DFT results

Ba2VSe4 (space group P21/m) was studied in hybrid DFT (HSE06), where its net magnetic moment μ equals 0.14 μB per atom.

Within PBEsol+SOC, Rb<sub>2</sub>MnI<sub>6</sub> (space group Fm-3m) is found to have a net magnetic moment μ of 0.35 μB per atom.

FeCo<sub>4</sub> (space group R-3m) was studied in optB88-vdW, where its net magnetic moment μ equals 1.87 μB per atom. In experiments on Fe0.2Co0.8 (alloy), the saturation moment per atom is 1.95 μB.

A sheet of FeNb<sub>2</sub>S<sub>6</sub> (space group C2/m) (1 ML) was studied in DFT (PBEsol), where its net magnetic moment μ equals 0.24 μB per atom.

Within DFT (PBEsol), the VFeSb(11-20) surface (space group P6<sub>3</sub>/mmc) (d<sub>slab</sub> = 6.5 Å) (remark: doubtful) is found to have a net magnetic moment μ of 0.27 μB per atom.

the Fe<sub>4</sub>Pd<sub>5</sub>(110) surface (space group I4/mmm) (d<sub>slab</sub> = 11.3 Å) was studied in DFT (PBEsol), where its net magnetic moment μ equals 1.52 μB per atom.

BaSr<sub>3</sub>Ni<sub>2</sub>O<sub>8</sub> (space group Amm2) was studied in DFT (PBEsol), where its net magnetic moment μ equals 0.09 μB per atom.

Co<sub>2</sub>Pt<sub>2</sub>NiRh<sub>2</sub> (space group Pm) was studied in DFT (PBEsol), where its net magnetic moment μ equals 0.73 μB per atom.